CaCu3Zn2 in P6/mmm, no. 191 was studied in DFT (r2SCAN), where its resistivity at 300 K of a square wire 8 nm wide in r2SCAN, with any correction for spin-orbit coupling equals 9.8 μΩ cm, its Drude lifetime of the electrons at 300 K in r2SCAN, with any correction for spin-orbit coupling equals 13.9 fs, its phonon-limited resistivity at 77 K by Ziman's formula in r2SCAN, with any correction for spin-orbit coupling equals 1.25 μΩ cm, its plasma energy in r2SCAN, with any correction for spin-orbit coupling equals 7.04 eV, its rise of the phonon-limited resistivity with temperature at 300 K in r2SCAN, with any correction for spin-orbit coupling equals 0.354 % per K and its ratio of the highest to the lowest resistivity by direction in r2SCAN, with any correction for spin-orbit coupling equals 2.08.
AlTi3N2 in P63/mmc (spin-orbit: if heavy) was studied in DFT (r2SCAN), where its resistivity at 300 K of a square wire 8 nm wide in r2SCAN, with any correction for spin-orbit coupling equals 78.8 μΩ cm.
LaB2C2 in P4/mbm, no. 127 was studied in DFT (r2SCAN), where its resistivity at 300 K of a square wire 8 nm wide in r2SCAN, with any correction for spin-orbit coupling equals 29.2 μΩ cm, its Drude lifetime of the electrons at 300 K in r2SCAN, with any correction for spin-orbit coupling equals 15.4 fs, its phonon-limited resistivity at 77 K by Ziman's formula equals 1.21 μΩ cm, its plasma energy in r2SCAN, with any correction for spin-orbit coupling equals 4.70 eV, its rise of the phonon-limited resistivity with temperature at 300 K in r2SCAN, with any correction for spin-orbit coupling equals 0.481 % per K and its ratio of the highest to the lowest resistivity by direction in r2SCAN, with any correction for spin-orbit coupling equals 2.14.
CaPdGa in Pnma, no. 62 was studied in DFT (r2SCAN), where its resistivity at 300 K of a square wire 8 nm wide in r2SCAN, with any correction for spin-orbit coupling equals 35.4 μΩ cm, its Drude lifetime of the electrons at 300 K in r2SCAN, with any correction for spin-orbit coupling equals 7.4 fs, its phonon-limited resistivity at 77 K by Ziman's formula in r2SCAN, with any correction for spin-orbit coupling equals 7.21 μΩ cm, its plasma energy in r2SCAN, with any correction for spin-orbit coupling equals 4.30 eV, its rise of the phonon-limited resistivity with temperature at 300 K in r2SCAN, with any correction for spin-orbit coupling equals 0.347 % per K and its ratio of the highest to the lowest resistivity by direction equals 2.37.